Computed values

hybrid DFT (HSE06) gives LuNiGa$_{4}$ in Cmcm (geometry optimized at the r²SCAN level, axis convention a < c < b) a ρ₀λ product along a (constant mean free path approximation) of 11.6 ×10⁻¹⁶ Ω m², a ρ₀λ product along b (constant mean free path approximation) of 27.2 ×10⁻¹⁶ Ω m², a ρλ along the c axis at constant λ of 15.7 ×10⁻¹⁶ Ω m² and a ρλ product (constant mean free path, from the direction-averaged conductivity) of 16.1 ×10⁻¹⁶ Ω m².

DFT (PBEsol) predicts that C14 Laves phase YRe$_{2}$ (DFT-r2SCAN optimised crystal structure) has a ρ₀λ product along a (constant mean free path approximation) of 14.6 ×10⁻¹⁶ Ω m², a ρλ along the c axis at constant λ of 10.9 ×10⁻¹⁶ Ω m² and a ρλ product (constant mean free path, from the direction-averaged conductivity) of 13.1 ×10⁻¹⁶ Ω m².

hybrid DFT (HSE06) gives CaPtSb in Pnma (structure optimized with r2SCAN, axes chosen so that c > a > b) a ρ₀λ product along a (constant mean free path approximation) of 25.9 ×10⁻¹⁶ Ω m², a ρ₀λ product along b (constant mean free path approximation) of 12.8 ×10⁻¹⁶ Ω m², a ρλ along the c axis at constant λ of 24.4 ×10⁻¹⁶ Ω m² and a ρλ product (constant mean free path, from the direction-averaged conductivity) of 19.0 ×10⁻¹⁶ Ω m².

DFT (PBEsol) gives MgAg2In in Fm-3m (r2SCAN structure) (remark: the lattice has imaginary phonons at 295 K in one or more functionals) a ρ₀λ product (constant mean free path approximation) of 12.0 ×10⁻¹⁶ Ω m².

DFT (PBEsol) gives SrPtSi in P213 (r2SCAN structure) a ρ₀λ product (constant mean free path approximation) of 40.4 ×10⁻¹⁶ Ω m².

hybrid DFT (HSE06) gives L12 YPt3 in Pm-3m (r2SCAN structure) a ρ₀λ product (constant mean free path approximation) of 11.6 ×10⁻¹⁶ Ω m².

r2SCAN with spin–orbit coupling gives hexagonal ZrP in P63/mmc (r2SCAN structure) a ρ₀λ product along a (constant mean free path approximation) of 22.2 ×10⁻¹⁶ Ω m², a ρλ along the c axis at constant λ of 37.5 ×10⁻¹⁶ Ω m² and a ρλ product (constant mean free path, from the direction-averaged conductivity) of 25.7 ×10⁻¹⁶ Ω m².

LAK predicts that LaCu2Ge2 in I4/mmm (r2SCAN structure) has a ρ₀λ product along a (constant mean free path approximation) of 17.2 ×10⁻¹⁶ Ω m², a ρλ along the c axis at constant λ of 13.6 ×10⁻¹⁶ Ω m² and a ρλ product (constant mean free path, from the direction-averaged conductivity) of 15.8 ×10⁻¹⁶ Ω m².